Computed values

Al6C3N2 in R-3m, No. 166, Bi-on-Al substitution (next to 3 C), 1 in 18
functional: DFT-HSE06
calculated energy separation between the highest filled and lowest empty states: 0.000 eV
maximum site-projected spin moment: 0.000 μB

A15 AuV$_{3}$, Zr on the vanadium site (Zr$_\text{V}$), 1 out of 24
functional: DFT-PBEsol
density of states within about 0.4 eV of the Fermi energy: 1.358 states/eV per atom
spin polarisation of the electronic states near the Fermi level: 2.67 %
total spin magnetic moment of the cell: 3.821 μB
maximum site-projected spin moment: 0.248 μB